Calculated properties

crystal & symmetry & theory & result \\
\hline
orthorhombic CaHgSi & Cmcm & r²SCAN & ħω_p 4.71 eV; Fermi-surface rms average of v$_{F}$ 7.80 ×10⁵ m/s; ρ$_{0}$ × λ 18.6 ×10⁻¹⁶ Ω m²; ω$_{p}$,min 3.21 eV; max. plasma freq. 5.84 eV; ρλ product along the best axis 12.6 ×10⁻¹⁶ Ω m² \\
monoclinic Ti$_{4}$Mo$_{2}$C$_{3}$S$_{3}$ & C2/c & r²SCAN & cell volume per atom 12.6 Å^3/atom \\
monoclinic CsCd$_{3}$Br$_{7}$ & C2/m & r²SCAN+rVV10 & m*$_{h}$,b 0.90 m0; effective mass of holes in the [101] direction 1.2 m0; effective hole mass 20° away from the [10$\bar{1}$] direction 5.2 m0 \\
tetragonal Mg$_{30}$ZnMnO$_{32}$ & P4/mmm & r²SCAN+U & nearest-neighbour bond length d(Mg–O) 2.05 Å; nearest-neighbour bond length d(Zn–O) 2.12 Å; nearest-neighbour bond length d(Mn–O) 2.16 Å \\
Ni2Cu3In & P6/mmm & r²SCAN & unscreened Drude ħω_p 5.23 eV; lowest unscreened intraband plasma energy over electric-field directions 5.18 eV; lowest-energy plasmon 12.34 eV; plasmonic figure of merit −ε′/ε″ at 633 nm 0.25; fraction of incident sunlight absorbed by an opaque specimen 36 %; luminous transmittance T$_{lum}$ for a 10 nm thin film 29 % \\
Ir2FeGa & I4/mmm & r²SCAN & magnitude of the Ir spin magnetic moment with spin-orbit coupling 0.58 μ_B; magnitude of the Fe spin magnetic moment with spin-orbit coupling 3.39 μ_B; spin contribution to the total magnetic moment with SOC 4.56 μB per formula unit \\
rhombohedral Rb$_{2}$NpTa$_{3}$O$_{12}$ & R$\bar{3}$m & r²SCAN shifted to the HSE06 gap & n(E ⊥ c) at 589 nm 2.12; refractive index for 589 nm light polarised parallel to the c-axis 2.13 \\
trigonal Cr$_{4}$TiSe$_{8}$ & P$\bar{3}$m1 & r²SCAN & magnetic moment 0.92 μB/atom \\
trigonal MnPaAsO$_{6}$ & P$\bar{3}$1c & r²SCAN+U shifted to the HSE06 gap & refractive index extrapolated to infinite wavelength 2.04; ε$_{∞}$ 4.16; RI at 589 nm 2.09; double refraction at long wavelengths 0.162; optical birefringence at 589 nm 0.174; V$_{d}$ 29 \\
monoclinic Zn$_{2}$(PO$_{4}$)F & C2/c & r²SCAN & elastic constant C$_{46}$ -0.5 GPa \\
tetragonal Zr$_{6}$Pb$_{2}$O & P4/mnc & r²SCAN & heat of formation -0.77 eV per atom \\
monoclinic HfZrTiPd$_{4}$As$_{4}$ & Pm & r²SCAN & elastic constant C$_{11}$ 183 GPa; elastic constant C$_{12}$ 107 GPa; elastic constant C$_{13}$ 90.8 GPa; elastic constant C$_{22}$ 196 GPa; elastic constant C$_{23}$ 110 GPa; elastic constant C$_{33}$ 249 GPa \\